DFT results

r²SCAN predicts that an O atom (neighbours Ga at 1.84 Å (which has 3 O), Zn at 1.93 Å (4 O), In at 2.10 Å (6 O); 3.04 Å from the defect) at an O vacancy (charge +1; the missing O was bonded to 2 Ga and 1 Zn; nearest metals Ga at 1.6 Å, Zn at 1.7 Å, Ga at 2.1 Å, Zn at 3.6 Å and Zn at 3.6 Å) in amorphous InGaZnO4 (cooled at 3 K/ps) (remark: a learned potential made the glass; this form is never the stable one in HSE06) has a local s spin magnetization inside the PAW sphere of 0.005 electrons and a p-orbital spin population in the atom's PAW sphere of 0.056 electrons.
LAK on r2SCAN geometries predicts that an H atom (neighbours Ga at 1.73 Å (which has 3 O), Zn at 1.83 Å (3 O), Ga at 2.13 Å (4 O); nearest O at 2.46 and 2.62 Å; H at 1.77 Å) at an O vacancy holding two H (charge +1; as two H on metals; the missing O was bonded to 2 Ga and 1 Zn; nearest metals Zn at 1.8 Å, Ga at 1.9 Å, Ga at 2.2 Å, Ga at 3.0 Å and Ga at 3.3 Å) in a-GaZnO (Ga:Zn = 2:1) (remark: a learned potential made the glass; the structure isn't a minimum in HSE06; this form is never the stable one in HSE06) has a local s spin magnetization inside the PAW sphere of 0.118 electrons.
LAK on r2SCAN geometries gives an O atom (neighbours Ga at 1.90 Å (which has 3 O), Ga at 2.14 Å (5 O), In at 2.20 Å (5 O), In at 2.21 Å (5 O); 2.29 Å from the defect) at an O vacancy (charge +1; the missing O was bonded to 1 In, 1 Ga and 2 Zn; nearest metals Ga at 1.6 Å, Zn at 1.9 Å, Zn at 2.3 Å, In at 2.7 Å and Ga at 3.5 Å) in non-crystalline In–Ga–Zn oxide with [In]:[Ga]:[Zn] = 1:3:2 (remark: a learned potential made the glass; this form is never the stable one in HSE06) a local s spin magnetization inside the PAW sphere of 0.005 electrons and a p-orbital spin population in the atom's PAW sphere of 0.052 electrons.
HSE06 on r2SCAN geometries predicts that a Ga atom (neighbours O at 1.81, 1.83, 1.84 and 2.02 Å; nearest metal Ga at 2.88 Å; 4.67 Å from the defect) at an O vacancy holding one H (charge 0; as H on metal; the missing O was bonded to 3 Ga; nearest metals Ga at 1.8 Å, Ga at 2.0 Å, Ga at 2.6 Å, Ga at 2.7 Å and Ga at 3.0 Å) in amorphous Ga2O3 (remark: a learned potential made the glass; it may ionize in a larger cell; this form is never the stable one in HSE06) has a local s spin magnetization inside the PAW sphere of 0.009 electrons, a p-orbital spin population in the atom's PAW sphere of 0.009 electrons and a d-projected spin population within the atomic PAW sphere of 0.004 electrons.